Calculated properties

Formula  Space group  Theory  Bulk modulus [GPa]
V3C2  P4/mbm  PET-MAD-S 1.6 (machine-learned potential)  246